DFT results

NiTi<sub>3</sub>Si<sub>4</sub> (space group Pm) by PW91 (remark: doubtful: it includes the strain energy of another functional's geometry) → formation energy -0.51 eV per atom
Ge<sub>3</sub>C (space group P2<sub>1</sub>/m) by DFT (r2SCAN) → formation energy 0.85 eV per atom
In2AlGaAs4 (space group Pm) by DFT-PBE → formation energy -0.30 eV per atom
NbReTe<sub>4</sub> (space group P3m1) by r2SCAN+rVV10 (remark: doubtful: it includes the strain energy of another functional's geometry) → formation energy -0.12 eV per atom